Calculated properties

Q: What does r2SCAN meta-GGA give for tetragonal Au1 O1 Sc2 Y1 (P4/mmm, no. 123)?
A: The volume is 17.9 Å³ per atom.